A chromium atom occupying a titanium lattice site in AlTi2N in P63/mmc was studied in PBEsol on r2SCAN geometries, where its magnetic moment of Cr equals 0.82 μB.

Within r2SCAN, Ru-site Cr at the (111) ISF in Ru in Fm-3m is found to have a magnetic moment of Cr (on the site nearest the fault plane) of 1.69 μB and a magnetic moment of Cr (far from the fault) of 2.24 μB.